First-principles data

formula  symmetry  system  functional  remark  result
hexagonal H1 Lu1 Te1  P-6m2, #187  (11-20)-oriented surface, 5.8 Å thick film  SCAN+rVV10  -  ionization energy 4.69 eV
monoclinic Al1 B3 N2 P2  Cm, #8  two-dimensional crystal, layer count 2  r²SCAN+D3(BJ)  -  theoretical band gap 1.84 eV
trigonal N1 O2 Zr8  P-3m1, #164  (10-10)-oriented surface, 17.5 Å thick film  r²SCAN+D3(BJ)  -  density of states within about 0.2 eV of the Fermi level 0.755 states/eV per atom
monoclinic N2 S1 Te2 Y4  C2/m, #12  (110)-oriented surface, 11.1 Å thick film  vdW-DF-cx  doubtful: it includes the strain energy of another functional's geometry  surface energy 0.97 J/m2